formula  space group  system  theory  remark  result
Mg4GaSn  #123  -  r²SCAN+D3(BJ)  -  density of states N(E) averaged over approximately E_F ± 0.4 eV 0.325 states/eV per atom
Ru2IrCuAl4  #123  Cd_Al, 1 in 16  r²SCAN+SOC  -  density of states N(E) averaged over approximately E_F ± 0.4 eV 0.338 states/eV per atom
Zr3AlC2 MAX phase  -  Bi_Zr (6-fold site), 1 in 18  HISS  -  density of states N(E) averaged over approximately E_F ± 0.4 eV 0.224 states/eV per atom
Pd13Cu3  #38  C_i×, 32-atom cell  PBEsol  -  density of states N(E) averaged over approximately E_F ± 0.4 eV 1.178 states/eV per atom
CaAuF4  #140  -  HSE06  doubtful: the average over energy may be far from the value at the Fermi level itself, and can even change the other way  density of states N(E) averaged over approximately E_F ± 0.4 eV 0.416 states/eV per atom
Cr3Si-type Nb3Pt  -  -  HSE12s  -  density of states N(E) averaged over approximately E_F ± 0.4 eV 0.911 states/eV per atom
Co3NiCu6  C2  -  HSE06  -  density of states N(E) averaged over approximately E_F ± 0.4 eV 0.256 states/eV per atom; spin polarization around the Fermi energy -18.32 %; max. atomic spin moment m_s 2.155 μ_B
MoRh2Cu  #139  Cu_Rh×, 32-atom cell  PBEsol  -  density of states N(E) averaged over approximately E_F ± 0.4 eV 0.637 states/eV per atom
Ti3Se4  #176  N_Se (6-fold site), 1 in 16  r²SCAN+D3(BJ)-ATM  doubtful: the average over energy may be far from the value at the Fermi level itself, and can even change the other way  density of states N(E) averaged over approximately E_F ± 0.4 eV 0.563 states/eV per atom
CaNb2Ru3  #123  Zr_Nb, 1 in 8  r²SCAN+rVV10  -  density of states N(E) averaged over approximately E_F ± 0.4 eV 0.421 states/eV per atom
BaPt4Al6  #187  Al_i×, 33-atom cell  r2SCAN  -  density of states N(E) averaged over approximately E_F ± 0.4 eV 0.310 states/eV per atom
YRh2PtB  #10  Hf_Y, 1 in 6  r2SCAN  -  density of states N(E) averaged over approximately E_F ± 0.4 eV 0.309 states/eV per atom
TaNbPd12Zn2  #139  -  r2SCAN  -  density of states N(E) averaged over approximately E_F ± 0.4 eV 0.431 states/eV per atom; enthalpy of mixing ΔH_mix from the P4/mmm end members TaPd6Zn and NbPd6Zn 0.050 meV/atom
ZnVAlO4  #74  Va_O× (next to 2 Al, 1 V and 1 Zn), 28-atom cell  PBEsol  -  density of states N(E) averaged over approximately E_F ± 0.4 eV 0.296 states/eV per atom; spin polarization around the Fermi energy 98.22 %; total magnetic moment per cell 8 μ_B; max. atomic spin moment m_s 1.633 μ_B
TiCoGe  #157  Mo_Ge (next to 3 Co and 6 Ti), 1 in 9  r²SCAN+rVV10  -  density of states N(E) averaged over approximately E_F ± 0.4 eV 0.716 states/eV per atom; spin polarization around the Fermi energy 0.57 %; total magnetic moment per cell 1.932 μ_B; max. atomic spin moment m_s 0.587 μ_B
AlInGaTe3  #12  -  PBEsol  -  density of states N(E) averaged over approximately E_F ± 0.4 eV 0.396 states/eV per atom
NaCl-type ScSe  -  La_Sc, 1 in 16  PBEsol  -  density of states N(E) averaged over approximately E_F ± 0.4 eV 0.626 states/eV per atom
Ni2AuIn  Fm-3m  -  TPSS  -  density of states N(E) averaged over approximately E_F ± 0.4 eV 0.628 states/eV per atom
SnGeTe3  -  sheet  PBEsol  doubtful: the average over energy may be far from the value at the Fermi level itself, and can even change the other way  density of states N(E) averaged over approximately E_F ± 0.4 eV 0.388 states/eV per atom
Y2TaNbSi2  #115  Nb_i×, 24-atom cell  HSE06  -  density of states N(E) averaged over approximately E_F ± 0.4 eV 0.595 states/eV per atom
ZrNbN2  #186  Zr_Nb×, 32-atom cell  HSEsol  -  density of states N(E) averaged over approximately E_F ± 0.4 eV 0.306 states/eV per atom
ScHf5N5  #2  Se_N (site 1 of 3), 1 in 15  HSE06  -  density of states N(E) averaged over approximately E_F ± 0.4 eV 0.271 states/eV per atom
Ba5Bi3O  Fmmm  neutral Ba vacancy (12-fold site), 36-atom cell  LDA  -  density of states N(E) averaged over approximately E_F ± 0.4 eV 0.238 states/eV per atom
MgNiIn5  #123  Ag_Mg, 1 in 4  MS-B86bl  -  density of states N(E) averaged over approximately E_F ± 0.4 eV 0.433 states/eV per atom